According to DD-r2SCAN, Bi on Ti's site in anatase TiO2 (I41/amd) (net spin 0 μB at charge +1 and 1 μB at charge 0) (remark: one charge is never the lowest (negative U); such barriers missed their lab check, and real ones can be far lower) has a height of the crossing point above the initial-state minimum in the configuration coordinate diagram, electron capture at q = +1 of 0.00 eV and a Marcus-theory energy barrier to electron capture, initial charge +1 of 0.00 eV. At the HISS level, a defect pair of substitutional B and substitutional Al in diamond cubic silicon (net magnetization 1 μB (q = -1), 0 μB (q = -2)) (remark: the pair isn't bound at some charges; such barriers missed their lab check, and real ones can be far lower) shows a height of the crossing point above the initial-state minimum in the configuration coordinate diagram, electron capture at q = -1 of 0.23 eV, a Marcus-theory energy barrier to electron capture, initial charge -1 of 0.34 eV and an activation barrier for capture of a hole at charge -2, Marcus model of 0.20 eV. According to r2SCAN, P on O's site in β-Ga2O3 (C2/m) (on the O site with 3 Ga neighbours at a mean 1.91 Å, net spin 1 μB at charge 0 and 0 μB at charge -1) (remark: one charge is never the lowest (negative U); the host also self-traps holes; such barriers missed their lab check, and real ones can be far lower) has an E<sub>b</sub>,p (classical, CC diagram, q = -1 before capture) of 0.36 eV and an activation barrier for capture of a hole at charge -1, Marcus model of 0.22 eV. At the DD-r2SCAN level, C on O's site in monoclinic ZrO2 (P21/c) (on the O site with 3 Zr neighbours at a mean 2.09 Å, net spin 1 μB at charge +1 and 0 μB at charge 0, in a metastable form at charge 0) (remark: one charge is never the lowest (negative U); such barriers missed their lab check, and real ones can be far lower) shows a height of the crossing point above the initial-state minimum in the configuration coordinate diagram, electron capture at q = +1 of 0.30 eV and a Marcus-theory energy barrier to electron capture, initial charge +1 of 0.23 eV. At the r2SCAN level, a defect pair of an O vacancy and O-site C in m-hafnia (on O bonded to 4 Hf at 2.20 Å on average and O bonded to 3 Hf at 2.08 Å on average, magnetization 0 μB per cell at charge 0 and 1 μB per cell at charge -1) (remark: such barriers missed their lab check, and real ones can be far lower) shows a height of the crossing point above the initial-state minimum in the configuration coordinate diagram, electron capture at q = 0 of 0.00 eV and a Marcus-theory energy barrier to electron capture, initial charge 0 of 0.00 eV. At the HSE06 level, a defect pair of interstitial H and a Si antisite on the C site in 4H-silicon carbide (C_h site, net magnetic moment 0 μB at q = +1 and 1 μB at q = 0, not the lowest-energy form but a metastable one at q = +1) (remark: one charge is never the lowest (negative U); one vibration describes it poorly; from an extrapolated curve; such barriers missed their lab check, and real ones can be far lower) shows a height of the crossing point above the initial-state minimum in the configuration coordinate diagram, electron capture at q = +1 of 0.05 eV, a Marcus-theory energy barrier to electron capture, initial charge +1 of 0.00 eV and an activation barrier for capture of a hole at charge 0, Marcus model of 0.14 eV. According to HSE06, Si-site Tc in β-silicon nitride (net magnetization 2 μB (q = +1), 1 μB (q = 0)) (remark: such barriers missed their lab check, and real ones can be far lower) has an E<sub>b</sub>,p (classical, CC diagram, q = 0 before capture) of 0.53 eV and an activation barrier for capture of a hole at charge 0, Marcus model of 0.49 eV. At the HISS level, a defect pair of Ga-site Sc and Ga-site Li in wurtzite gallium(III) nitride (No. 186) (net magnetization 2 μB (q = 0), 1 μB (q = -1)) (remark: the spin is unsure; from an extrapolated curve; such barriers missed their lab check, and real ones can be far lower) shows a height of the crossing point above the initial-state minimum in the configuration coordinate diagram, electron capture at q = 0 of 1.24 eV and an E<sub>b</sub>,p (classical, CC diagram, q = -1 before capture) of 0.03 eV. According to r2SCAN, a defect pair of interstitial H and a Si vacancy in α-quartz silicon dioxide (No. 154) (total magnetic moment 1 μB for q = -2 and 0 μB for q = -3, metastable configuration at q = -2) (remark: one charge is never the lowest (negative U); an unsure charge correction; such barriers missed their lab check, and real ones can be far lower) has a height of the crossing point above the initial-state minimum in the configuration coordinate diagram, electron capture at q = -2 of 0.89 eV and a Marcus-theory energy barrier to electron capture, initial charge -2 of 1.55 eV. According to r2SCAN, interstitial H in θ-Al2O3 (C2/m) (net spin 0 μB at charge +1 and 1 μB at charge 0) (remark: one charge is never the lowest (negative U); from an extrapolated curve; such barriers missed their lab check, and real ones can be far lower) has a height of the crossing point above the initial-state minimum in the configuration coordinate diagram, electron capture at q = +1 of 0.38 eV, a Marcus-theory energy barrier to electron capture, initial charge +1 of 0.37 eV and an activation barrier for capture of a hole at charge 0, Marcus model of 0.07 eV. According to r2SCAN, Hf-site Zn in HZO (No. 7) (net magnetization 0 μB (q = 0), 1 μB (q = -1)) (remark: one charge is never the lowest (negative U); one vibration describes it poorly; the host also self-traps holes; from an extrapolated curve; such barriers missed their lab check, and real ones can be far lower) has an E<sub>b</sub>,p (classical, CC diagram, q = -1 before capture) of 0.44 eV. According to r2SCAN, Ti-site Ru in antiferrodistortive STO (net magnetization 2 μB (q = +2), 3 μB (q = +1)) (remark: depends on the cell's size; may include a distortion of the host itself; such barriers missed their lab check, and real ones can be far lower) has a height of the crossing point above the initial-state minimum in the configuration coordinate diagram, electron capture at q = +2 of 0.73 eV. According to HISS, Sn on Ga's site next to a vacancy of Ga in InGaZnO4 (P2/m) (with its cations ordered, net spin 2 μB at charge 0 and 1 μB at charge -1) (remark: one charge is never the lowest (negative U); the spin is unsure; from an extrapolated curve; such barriers missed their lab check, and real ones can be far lower) has an E<sub>b</sub>,p (classical, CC diagram, q = -1 before capture) of 0.08 eV. At the HISS level, a defect pair of an O vacancy and In-site Hf in bixbyite indium(III) oxide (No. 206) (on In bonded to 6 O at 2.19 Å on average, magnetization 0 μB per cell at charge +3 and 1 μB per cell at charge +2) (remark: the pair isn't bound at some charges; the host also self-traps holes; such barriers missed their lab check, and real ones can be far lower) shows an E<sub>b</sub>,p (classical, CC diagram, q = +2 before capture) of 1.01 eV. According to r2SCAN, C on N's site in h-BN (P63/mmc) (net spin 1 μB at charge 0 and 0 μB at charge -1) (remark: from an extrapolated curve; such barriers missed their lab check, and real ones can be far lower) has an E<sub>b</sub>,p (classical, CC diagram, q = -1 before capture) of 1.84 eV. At the r2SCAN level, O-site N in hexagonal lanthana (net magnetization 1 μB (q = +2), 0 μB (q = +1)) (remark: one charge is never the lowest (negative U); the host also self-traps holes; from an extrapolated curve; such barriers missed their lab check, and real ones can be far lower) shows an E<sub>b</sub>,p (classical, CC diagram, q = +1 before capture) of 0.00 eV.